monoclinic HfZrN2IBr (P2_1/m); hybrid DFT (HSE06); calculated direct band gap 2.77 eV
orthorhombic Nb2Mn2FeAl (Cmcm); DFT (r2SCAN); average energy of a set of vacancies 2.55 eV